Computed values

We ran r2SCAN on Ru3Ir2ZnSi4 (C2/m) and found that its volume is 12.7 Å^3/atom.

We ran r2SCANh on Cu$_{23}$HgAs$_{7}$PoS$_{32}$ (Cm) and found that its formation enthalpy is -0.28 eV/atom.